[HSE06] Sr2AgO3 (Immm): formation energy = -1.85 eV/atom
[r2SCAN] Na2FeTeO6 (C2/c): formation energy = -1.53 eV/atom
[PBE+U] Cr2VF6 (C2): formation energy = -2.86 eV/atom
[r2SCAN] LiH2PO4 (Fdd2): formation energy = -1.89 eV/atom [experimental value: LiH2PO4 (Pna21): formation enthalpy -1586.6 kJ/mol, or -2.0555 eV/atom (298 K)]
[PBE] CaSc3O5 (Cmcm): formation energy = -3.27 eV/atom
[r²SCAN+U] KVMoF6 (Ima2): formation energy = -2.93 eV/atom
[r²SCAN+U] MnTaO3F (Pmn2_1): formation energy = -2.95 eV/atom
[r²SCAN+rVV10] tolovkite (IrSbS) (P213): formation energy = -0.60 eV/atom
[r2SCAN] LiAgF3 (P-1): formation energy = -2.02 eV/atom
[r²SCAN+rVV10] CsAuBr2 (I4/mcm): formation energy = -1.09 eV/atom
[r2SCAN] Li2SiN2 (Pna2_1): formation energy = -1.08 eV/atom
[PBE] Tm2Ir5B2 (R-3m): formation energy = -0.75 eV/atom
[r²SCAN+rVV10] H3SiAsO6 (P63): formation energy = -1.63 eV/atom
[r²SCAN+rVV10] CsCuCdTe2 (Cmme): formation energy = -0.62 eV/atom
[r2SCAN] Li3Rh2In3 (I-42d): formation energy = -0.46 eV/atom
[r2SCAN] LiTcO4 (Cmcm): formation energy = -1.79 eV/atom
[r²SCAN+D4] AsI3 (Fdd2): formation energy = -0.19 eV/atom [experimental value: AsI3 (R-3): formation enthalpy -58 kJ/mol, or -0.15 eV/atom (298 K)]
[r2SCAN] NbGa4 (Cm): formation energy = -0.17 eV/atom
[r2SCAN] Sm2Ti2O5S2 (I4/mmm): formation energy = -3.20 eV/atom
[r2SCAN] Ti5MoSb2 (I4/mcm): formation energy = -0.38 eV/atom
[HSE06] Cs2NaAlBr6 (Fm-3m): formation energy = -1.64 eV/atom
[r²SCAN+rVV10] TlNO3 (Pnma): formation energy = -0.63 eV/atom [experimental value: TlNO3 (orthorhombic, Pnma): formation enthalpy -242 kJ/mol, or -0.502 eV/atom (298 K)]
[r²SCAN+U] CrOsO4 (P21/c): formation energy = -1.71 eV/atom
[r2SCAN] Na2CrAs (Cmcm): formation energy = -0.29 eV/atom